Computed values

Formula  Symmetry  Theory  Enthalpy of formation [eV atom⁻¹]
HS  Fm-3m, cubic  DFT-LDA  0.77